Computed values

compound  case  method  remark  O–Ga bond length, the shortest bond of the O atom, in charge state 0 [Å]
substitutional O replacing the dangling-bond N of the Ga3 back-bonded site near a Si₃N₄–polar GaN interface  1.0 Å inside GaN from interface 2, Si₃N₄/GaN on the (000-1) N face  HSE06  one site in one model  1.879